* clean W(110) vs. amorphous SiO2 with 4.1 OH/nm², initial uptake of tricarbonyl(trimethylenemethane)ruthenium after the inhibitor (dimethylamino)trimethylsilane (100 Pa; a full layer wherever it stays), precursor at 10 Pa: transition-state theory on rev-vdW-DF2//r2SCAN+rVV10 (no better than guessing on published processes) (remark: this method missed its lab check on sticking probabilities; first steps on ideal surfaces, not a film's selectivity; one patch of a glass that a learned potential made; the limits are for a further step that takes 1 s or no time; the reference surface relaxed to a lower form; the slab has a lower form; this approach missed its lab check on selectivity; uptake on SiO2 is rough; uptake on W(110) is rough) lower bound on the orders of magnitude by which uptake is faster on W(110) than on SiO2 at 150 °C 22.9, lower bound on the orders of magnitude by which uptake is faster on W(110) than on SiO2 at 250 °C 18.2, upper bound for the uptake rate on W(110) relative to that on SiO2, as log10, at 150 °C 28.1, upper bound for the uptake rate on W(110) relative to that on SiO2, as log10, at 250 °C 23.7